With r2SCAN, we obtain for Ga3N2As [P3m1] (-2% biaxial strain in the (10-10) plane) a lowest zone-center optical phonon frequency (negative if imaginary) of 41.78 cm⁻¹. With HSE06, we obtain for Ca2AuBi [Fm-3m, No. 225] ((001) biaxial strain, ε∥ = -2.25%, ε⊥ = 0) a lowest zone-center optical phonon frequency (negative if imaginary) of 40.84 cm⁻¹. With PET-OMat-S+D3(BJ) (machine-learned potential), we obtain for LaAuSe2 [Pnnm, No. 58] (biaxially strained by -3% in the (010) plane) a lowest zone-center optical phonon frequency (negative if imaginary) of -29.25 cm⁻¹. Calculations on ZrTi2Pt3Si3 [P3m1, No. 156] with PBEsol yield a lowest zone-center optical phonon frequency (negative if imaginary) of 74.44 cm⁻¹. With SevenNet-l3i5 (machine-learned potential), we obtain for Ni5SiAs [P4/mmm, No. 123] a lowest zone-center optical phonon frequency (negative if imaginary) of 121.6 cm⁻¹. With r2SCAN, we obtain for InGa2AlP4 [I-4, No. 82] a lowest zone-center optical phonon frequency (negative if imaginary) of 99.84 cm⁻¹. With SevenNet-0 (machine-learned potential), we obtain for Mn2Fe2Ni [I4mm, No. 107] (+1% strain applied along the [001] axis) a lowest zone-center optical phonon frequency (negative if imaginary) of 124.1 cm⁻¹. With MACE-MPA-0 (machine-learned potential), we obtain for PtAu2Al [I-4m2, No. 119] a lowest zone-center optical phonon frequency (negative if imaginary) of 37.14 cm⁻¹. With PET-OMAD-S (machine-learned potential), we obtain for InB3P2Sb2 [Cmm2, No. 35] a lowest zone-center optical phonon frequency (negative if imaginary) of -179.4 cm⁻¹. Calculations on ScTi2N3 [Immm, No. 71] with PET-MAD-S 1.6 (machine-learned potential) yield a lowest zone-center optical phonon frequency (negative if imaginary) of 225.3 cm⁻¹. With HSE06, we obtain for Ca2Au3Si [R-3m, No. 166] a lowest zone-center optical phonon frequency (negative if imaginary) of 30.57 cm⁻¹. Calculations on KLiGeF6 [P312, No. 149] with r2SCAN yield a lowest zone-center optical phonon frequency (negative if imaginary) of 91.27 cm⁻¹, a ⟨ε∞⟩ of 1.854, a directionally averaged long-wavelength refractive index of 1.362 and a double refraction (ne − no) of -0.013.